DFT results

| Crystal | Symmetry | Case | Method | Remark | Result |
|---|---|---|---|---|---|
| Ta2NiPt | No. 25 | at 2 GPa | HSE03+SOC | - | calculated energy gap 0.00 eV |
| Sr2Pd3AuBi4 | No. 115 | - | PBEsol | without LO-TO splitting | highest optical phonon frequency at Γ 167 cm⁻¹ |
| GeSeTe | - | two-dimensional (2D) nanosheet, -0.5% biaxial strain in its plane | PBEsol | - | minimum optical phonon frequency ω_min at the Γ point (imaginary modes negative) 75.87 cm⁻¹ |
| C5H5ClIAs | No. 11 | at 2 GPa | HSE06+D3(BJ) | without LO-TO splitting | highest optical phonon frequency at Γ 3234 cm⁻¹ |
| LaFeO3 | No. 74 | +0.8% biaxial strain in the (001) plane | SevenNet-l3i5 (machine-learned potential) | - | E(ε) − E(0) 1.229 meV atom⁻¹; mean in-plane normal stress in the tension-positive convention 1.952 GPa |
| MgTaCo6 | P4/mmm | - | HSE06 | - | magnetization M 0.93 μ_B/atom |
| NiAs-type MgTe | P63/mmc | +1.5% biaxial strain in the (0001) plane | TASK | - | electron effective mass m* 0.32 m_e |
| Hg8SSe7 | P3m1 | - | r²SCAN | - | heat of formation -0.23 eV per atom |
| CoNiAgAl3 | I4/mmm | I4/mmm order with 100% unlike pairs | r²SCAN | - | heat of formation -0.39 eV per atom |
| LuScO3 | R3c | - | TASK | - | electron effective mass m* 1.99 m_e |
| KNdSe2 | R-3m | - | MS1 | not the ground state | heat of formation -1.89 eV per atom |
| PbH3BrClF | No. 62 | at 1 GPa | SOGGA11 | - | electron effective mass m* 2.19 m_e |